[r²SCAN+rVV10] Y,Gd-codoped polar orthorhombic (Pca2_1) HfO₂ with Y on 3.12% and Gd on 3.12% of the cation sites and compensating vacancies on 1.56% of the O sites, fully relaxed (zero stress), one Hf₃₀YGdO₆₃ SQS realization, single ferroelectric domain, Voigt axes 1 ∥ long lattice vector and 3 ∥ P counted from fluorite (remark: not checked against measurements): piezoelectric constant e33 = -1.41 C/m², piezoelectric constant e31 = -1.39 C/m², piezoelectric constant e32 = -1.45 C/m², piezoelectric constant e15 = -0.20 C/m², piezoelectric constant e24 = 0.59 C/m²